Simulation summary

* HfZrO4 [P-1], Si on Hf's site, an ordered alloy: DD-RSH-CAM d_min(Si–O), q = +4 1.67 Å, displacement of Si from the lattice site in charge state +4 0.60 Å, d_min(Si–O), q = +2 1.63 Å, displacement of Si from the lattice site in charge state +2 0.65 Å, d_min(Si–O), q = 0 1.63 Å, displacement of Si from the lattice site in charge state 0 0.57 Å
* cubic O3SrTi, Si interstitial defect: HSE06 d_min(Si–O), q = +4 1.60 Å
* α-Ga2O3 [R-3c], Si on O's site: r2SCAN d_min(Si–O), q = +6 1.78 Å, displacement of Si from the lattice site in charge state +6 2.05 Å, d_min(Si–O), q = +4 1.76 Å, displacement of Si from the lattice site in charge state +4 2.15 Å, d_min(Si–O), q = +2 1.71 Å, displacement of Si from the lattice site in charge state +2 1.25 Å
* tetragonal PbTiO3 [P4mm], Si on Ti's site: r2SCAN d_min(Si–O), q = 0 1.65 Å, displacement of Si from the lattice site in charge state 0 0.04 Å
* cubic Dy2O3, Si substitutional on Dy, Wyckoff 24d, CN = 6 (O), d_avg = 2.28 Å: r2SCAN (remark: this charge state isn't settled) d_min(Si–O), q = +1 1.69 Å, displacement of Si from the lattice site in charge state +1 0.36 Å, d_min(Si–O), q = 0 1.67 Å, displacement of Si from the lattice site in charge state 0 0.38 Å, d_min(Si–O), q = -2 1.73 Å, displacement of Si from the lattice site in charge state -2 1.09 Å
* alpha-OSn [P4/nmm], Si substitutional on Sn: DD-RSH-CAM (remark: this charge state isn't settled) d_min(Si–O), q = +2 1.67 Å, displacement of Si from the lattice site in charge state +2 1.25 Å, d_min(Si–O), q = 0 1.71 Å, displacement of Si from the lattice site in charge state 0 0.46 Å
* monoclinic HfO2 [P21/c], Si substitutional on O, substitutional on Wyckoff letter e (multiplicity 4), CN(Hf) = 3, CN(O) = 1, overall mean neighbour distance 2.19 Å: HSE06 d_min(Si–O), q = 0 1.77 Å, displacement of Si from the lattice site in charge state 0 1.27 Å, d_min(Si–Hf), q = -2 2.44 Å, displacement of Si from the lattice site in charge state -2 1.31 Å, d_min(Si–Hf), q = -3 2.41 Å, displacement of Si from the lattice site in charge state -3 1.31 Å
* rhombohedral FOY [R-3m], Si substitutional on O: HSE06 (remark: this charge state isn't settled) d_min(Si–O), q = +6 1.62 Å, displacement of Si from the lattice site in charge state +6 2.42 Å, d_min(Si–O), q = +2 1.78 Å, displacement of Si from the lattice site in charge state +2 1.74 Å, d_min(Si–Y), q = -1 2.56 Å, displacement of Si from the lattice site in charge state -1 0.52 Å
* rhombohedral ordered PbZr0.5Ti0.5O3 [R3m], Si substitutional on Zr: DD-RSH-CAM (remark: this charge state isn't settled) d_min(Si–O), q = +2 1.62 Å, displacement of Si from the lattice site in charge state +2 0.72 Å, d_min(Si–O), q = 0 1.63 Å, displacement of Si from the lattice site in charge state 0 0.60 Å, d_min(Si–O), q = -2 1.64 Å, displacement of Si from the lattice site in charge state -2 0.80 Å
* tetragonal BaO3Ti, Si substitutional on Ti: DD-RSH-CAM (remark: the perfect host is probably unstable at 0 K) d_min(Si–O), q = +2 1.64 Å, displacement of Si from the lattice site in charge state +2 0.52 Å, d_min(Si–O), q = 0 1.63 Å, displacement of Si from the lattice site in charge state 0 0.50 Å
* α-Al2O3 [R-3c], Si on O's site: r2SCAN d_min(Si–O), q = +6 1.76 Å, displacement of Si from the lattice site in charge state +6 1.96 Å, d_min(Si–O), q = +4 1.63 Å, displacement of Si from the lattice site in charge state +4 1.20 Å, d_min(Si–O), q = +3 1.68 Å, displacement of Si from the lattice site in charge state +3 1.13 Å
* wurtzite BeO [P63mc], Si on O's site: HSE06 (remark: this charge state isn't settled) d_min(Si–O), q = +6 1.60 Å, displacement of Si from the lattice site in charge state +6 2.57 Å, d_min(Si–O), q = +4 1.70 Å, displacement of Si from the lattice site in charge state +4 1.24 Å, d_min(Si–Be), q = +1 2.08 Å, displacement of Si from the lattice site in charge state +1 0.11 Å
* hexagonal La2O3 [P-3m1], Si on La's site: r2SCAN d_min(Si–O), q = +1 1.64 Å, displacement of Si from the lattice site in charge state +1 0.88 Å, d_min(Si–O), q = -1 1.73 Å, displacement of Si from the lattice site in charge state -1 0.91 Å
* quartz-type GeO2, Si interstitial defect: HSE06 (remark: this charge state isn't settled) d_min(Si–O), q = 0 1.61 Å
* bixbyite O3Y2, Si substitutional on Y, Wyckoff 24d, CN = 6 (O), d_avg = 2.28 Å: DD-RSH-CAM (remark: this charge state isn't settled) d_min(Si–O), q = +1 1.67 Å, displacement of Si from the lattice site in charge state +1 0.36 Å, d_min(Si–O), q = 0 1.64 Å, displacement of Si from the lattice site in charge state 0 0.40 Å, d_min(Si–O), q = -2 1.69 Å, displacement of Si from the lattice site in charge state -2 1.12 Å
* B4 OZn, Si substitutional on Zn: DD-RSH-CAM d_min(Si–O), q = +2 1.65 Å, displacement of Si from the lattice site in charge state +2 0.01 Å